[DFT (r2SCAN)] Sr3PN [Cm]: formation energy per atom = -0.86 eV/atom
[hybrid DFT (HSE06)] intermetallic Sc3CoPt2 [P4/mmm]: formation energy per atom = -1.14 eV/atom
[hybrid DFT (HSE06)] magnesium yttrium tin nitride (MgY2SnN4) [I-42m]: formation energy per atom = -0.88 eV/atom
[RPA@r²SCAN] LiRh2Mg [Fm-3m]: formation energy per atom = -0.13 eV/atom
[OFR2] BaAuZn2 [R3m]: formation energy per atom = -0.41 eV/atom
[LAK] hafnium niobium vanadium sulfide (Hf2Nb3V3S12) [P1] (remark: doubtful: it includes the strain energy of another functional's geometry): formation energy per atom = -1.22 eV/atom
[DFT (r2SCAN)] ZnCdSi2As4 [I-4]: formation energy per atom = -0.23 eV/atom
[DFT-PBEsol] CaInAlGe2 [P3m1]: formation energy per atom = -0.32 eV/atom
[rVV10] lithium yttrium telluride (LiYTe2) [R3m]: formation energy per atom = -1.02 eV/atom
[MACE-MPA-0 (machine-learned potential)] magnesium hafnium carbide (MgHf3C4) [Pm-3m]: formation energy per atom = -0.49 eV/atom
[DFT (r2SCAN)] KPdO6Br [P312]: formation energy per atom = -0.26 eV/atom
[DFT (r2SCAN)] Cu2HgGeS2Se2 [C2]: formation energy per atom = -0.35 eV/atom
[DFT-PBEsol] Nb4V2CN5 [P3m1]: formation energy per atom = -1.12 eV/atom
[DFT (r2SCAN)] ordered TiGe0.5Si0.5 [Amm2]: formation energy per atom = -0.45 eV/atom
[DFT (r2SCAN)] CdBe2S2Se [Imm2]: formation energy per atom = -0.97 eV/atom
[SevenNet-0 (machine-learned potential)] Ta2RuCu [Cmmm] (remark: doubtful: it relaxed to a cell whose proportions differ from the given one's by over 8%): formation energy per atom = -0.02 eV/atom
[hybrid DFT (HSE06)] intermetallic Ca2AuCu [P4/mmm]: formation energy per atom = -0.37 eV/atom
[RPA@r²SCAN] lead germanide (PbGe3) [P-4m2]: formation energy per atom = 0.24 eV/atom
[DFT (LDA)] mercury lead bromide (HgPb2Br4) [C2/m] (remark: doubtful: it includes the strain energy of another functional's geometry): formation energy per atom = -0.88 eV/atom
[RPA@r²SCAN] lanthanum palladium phosphide (LaPdP) [P-6m2]: formation energy per atom = -1.34 eV/atom
[OFR2] SrLaAg2Sb2 [P-3m1] (remark: doubtful: it includes the strain energy of another functional's geometry): formation energy per atom = -0.81 eV/atom
[hybrid DFT (HSE06)] CsTlTiCl5Br [Imm2]: formation energy per atom = -1.70 eV/atom
[DFT (r2SCAN)] MgMn3SeSTe2 [Pm] (remark: not the ground state): formation energy per atom = -0.88 eV/atom
[DFT-PBEsol] In2Ga2NAs3 [R3m]: formation energy per atom = 0.04 eV/atom
[hybrid DFT (HSE06)] ordered Hg0.5Cd0.5Se0.5Te0.25S0.25 [P1]: formation energy per atom = -0.49 eV/atom
[PET-OMat-S (machine-learned potential)] ordered Sc2P0.5As0.5Bi [P2/m]: formation energy per atom = -1.02 eV/atom
[hybrid DFT (HSE06)] tantalum niobium molybdenum phosphide (TaNbMoP3) [R3] (remark: doubtful: it includes the strain energy of another functional's geometry): formation energy per atom = -0.99 eV/atom
[PET-OMAD-S (machine-learned potential)] intermetallic Au3Zn [P4/mmm]: formation energy per atom = -0.13 eV/atom
[DFT-PBEsol] ordered Ga1.5Al0.5NSb [Cm]: formation energy per atom = -0.25 eV/atom
[DFT-PBEsol] ordered KAgSe0.5Te0.5 [P-6m2]: formation energy per atom = -0.62 eV/atom
[mBEEF] Hf2ZrSeS5 [Cm]: formation energy per atom = -1.60 eV/atom
[rev-vdW-DF2] gallium silicide (Ga5Si) [P-62m]: formation energy per atom = 0.16 eV/atom